Calculations on the Mg5Ga3(111) surface in I4/mcm, tetragonal with DFT (r2SCAN) yield a surface energy of 0.7 J/m². Calculations on the Bi2PTe3I2Br(010) surface in Cm, monoclinic with r2SCAN+rVV10 yield a surface energy of 0.5 J/m². Calculations on the Hf8O15(010) surface in Imm2, orthorhombic with DFT (r2SCAN) yield a surface energy of 1.3 J/m². Calculations on the LaMgSb2(100) surface in Pbcm, orthorhombic with r2SCAN+rVV10 yield a surface energy of 0.7 J/m². Calculations on the NaBiSe2(100) surface in Fd-3m, cubic with r2SCAN+rVV10 yield a surface energy of 0.4 J/m². With DFT (r2SCAN), we obtain for the (111) surface of pyrite-type SnO2 in Pa-3 a surface energy of 1.3 J/m². Calculations on the CdGa2SiN4(10-11) surface in R-3, rhombohedral with DFT (r2SCAN) yield a surface energy of 1.1 J/m². Calculations on the ordered Ge0.75Si0.25O2(12-31) surface in P3_221, trigonal with DFT (r2SCAN) (remark: may be polar) yield a surface energy of 1.6 J/m². With r2SCAN+U, we obtain for the K2NiO3(221) surface in Cmcm, orthorhombic (non-spin-polarized) a surface energy of 0.5 J/m². Calculations on the Nb6IrSi(112) surface in P-4m2, tetragonal with DFT (r2SCAN) yield a surface energy of 2.5 J/m². With DFT (r2SCAN), we obtain for the (110) surface of Nb4SiSb2 in I4/mcm a surface energy of 1.1 J/m². With r2SCAN+rVV10, we obtain for the (10-13) surface of MoTeSe in P63mc (remark: may be polar) a surface energy of 1.0 J/m². Calculations on the Nd3WCr2B12(223) surface in Cmmm, orthorhombic with DFT (r2SCAN) yield a surface energy of 2.4 J/m². With r2SCAN+rVV10, we obtain for the (10-1) surface of patrónite (vanadium tetrasulfide) a surface energy of 0.2 J/m². With DFT (r2SCAN), we obtain for the (10-14) surface of TiW3 in R-3m a surface energy of 3.5 J/m². With DFT (r2SCAN), we obtain for the Cs3AlO3(13-1) surface in C2/m, monoclinic a surface energy of 0.3 J/m². Calculations on the In3AsS3(001) surface in Cm, monoclinic with r2SCAN+rVV10 (remark: perhaps lowered by a distortion) yield a surface energy of 0.6 J/m². With DFT (r2SCAN), we obtain for the T2-MgAl2C2(0001) surface a surface energy of 1.4 J/m². Calculations on the (131) surface of CdZn2I6 in Fdd2 with r2SCAN+rVV10 (remark: perhaps lowered by a distortion) yield a surface energy of 0.2 J/m². Calculations on the Nd2YIn3O9(21-30) surface in P6_3cm, hexagonal with r2SCAN+rVV10 yield a surface energy of 1.2 J/m². With r2SCAN+rVV10, we obtain for the W2Si3As3SeS3(10-13) surface in P-6, hexagonal (remark: may be polar) a surface energy of 0.9 J/m². With r2SCAN+rVV10, we obtain for the Hg2Sn(01-11) surface in P-3m1, trigonal a surface energy of 0.1 J/m². With r2SCAN+rVV10, we obtain for the (153) surface of Ba6Ag2Zn in Fmmm a surface energy of 0.5 J/m². Calculations on the (102) surface of Na7Ca2Pd in P4/mmm with DFT (r2SCAN) yield a surface energy of 0.3 J/m².